Task: estimate the ωB97M-V//r2SCAN+rVV10 result for the reaction OH* + N2H4 → NHNH2* + H2O (surface group's replacement) on hydroxylated anatase TiO2(001) with 4.7 terminal OH/nm² (1.28 nm² cell) (remark: not checked against measurements).
Answer: precursor-state adsorption energy before reaction (negative = bound) -1.02 eV, ΔE_rxn from the separated reactants to the separated products 0.33 eV, reaction energy ΔE, separated reactants → separated products, at the most favorable site found 0.04 eV, energy of the adsorbed products relative to the separated reactants, before desorption -0.33 eV and energy needed to release the adsorbed product into the gas phase 0.66 eV

Q: What does harmonic transition-state theory on RPBE//rev-vdW-DF2 give for the elementary step CH3CH2CH2* → CH3CHCH2* + H* at the Hf/N-terminated (100) surface of HfN?
A: The log10 k_fwd (s⁻¹) at 200 °C is 2.9, the log10 k_fwd (s⁻¹) at 300 °C is 4.7, the log10 k_fwd (s⁻¹) at 400 °C is 6.0 and the lg(k_rev/s⁻¹) at 300 °C, site-normalised, unit coverages is 6.6.